{"formula": "AuAg2", "sg": "Immm", "case": "Pd substituting for Au, 1 in 9", "xc": "r2SCAN", "energy of substitution [eV]": -0.20}
{"formula": "PdSe2", "sg": "Pbca", "case": "Be substituting for Pd, 1 in 8", "xc": "HSE06", "remark": "doubtful: it includes the strain energy of another functional's geometry", "energy of substitution [eV]": 0.28}
{"formula": "Zr3GeO8", "sg": "I-42m", "case": "Se at the Ge position (SeGe), 1 in every 4 substituted", "xc": "PBEsol", "energy of substitution [eV]": 4.45}
{"formula": "SrPt2B", "sg": "P3212", "case": "C at the B position (CB), 1 in every 9 substituted", "xc": "PBEsol", "energy of substitution [eV]": 1.46}